At the r2SCAN level, SnIn2ZnO6 (R3, No. 146) shows a formation energy E_f of the most favorable swap defect between two different elements of 0.03 eV.
According to r2SCAN, A15 Mo3Si (Pm-3n) has a formation energy E_f of the most favorable swap defect between two different elements of 3.24 eV.